{"compound": "bixbyite In2O3", "space_group": "Ia-3", "system": "Zn substituting for In (site 2 of 2), 1 in 16", "method": "PBE", "lattice constant a [Å]": 10.27, "mean distance from the doped site to its 6 nearest neighbours [Å]": 2.151, "change in volume per atom [%]": -0.968}
{"compound": "LaO8Ta2Y", "space_group": "P2", "method": "PBEsol", "formation energy [eV/atom]": -3.50}
{"compound": "Ca2N (dicalcium nitride)", "space_group": "R-3m", "system": "(11-20)-oriented surface, 8.9 Å film", "method": "r2SCAN+D3(BJ)", "density of states within about 0.2 eV of the Fermi level [states/eV per atom]": 0.310}
{"compound": "alpha-quartz germania", "space_group": "P3121", "system": "N replacing O (N_O), 1 in 18", "observed": "undoped GeO2 (hexagonal, quartz type, P3121): band gap = 6.6 eV", "method": "PBE0@PBE", "remark": "doubtful", "calculated widest gap near the Fermi level [eV]": 3.965}
{"compound": "Al2O5Si", "space_group": "Cmcm", "method": "PBEsol", "lattice constant a [Å]": 3.550, "lattice constant b [Å]": 9.214, "lattice constant c [Å]": 9.099}
{"compound": "ordered In0.5Al0.5As0.5Sb0.5", "space_group": "R3m", "system": "neutral Al monovacancy (V_Al), 28-atom cell", "method": "PBEsol", "density of states within about 0.4 eV of the Fermi level [states/eV per atom]": 0.410}
{"compound": "Sc2In2AlN5", "space_group": "C2/m", "system": "neutral In vacancy, 30-atom cell, from the pure elements", "method": "PET-OMat-S (machine-learned potential)", "formation energy [eV]": 3.73}
{"compound": "CdZnTeSe", "space_group": "R3m", "method": "HSE06", "remark": "doubtful: it includes the strain energy of another functional's geometry", "energy of mixing from CdZnTe2 and CdZnSe2 in the R3m structure [meV/atom]": 58.44}
{"compound": "(001) alpha-tin surface", "system": "6.5 Å film, hydrogen-capped", "method": "PBE+D3(BJ)", "electron affinity [eV]": 3.54}
{"compound": "FeMnNi2PdPt3", "space_group": "Amm2", "method": "PBE", "remark": "doubtful", "energy of mixing from MnFePdNi5 and MnFePdPt5 in the Amm2 structure [meV/atom]": -35.56}
{"compound": "Li5CuNb2S8", "space_group": "P1", "system": "close pair", "method": "r2SCAN", "shortest distance between the two Cu atoms [Å]": 3.981}
{"compound": "Al3AsN2", "system": "(100)-oriented film, about 10 Å thick (on the ordered crystal's own axes)", "method": "PBE+D4", "electron affinity [eV]": 3.87}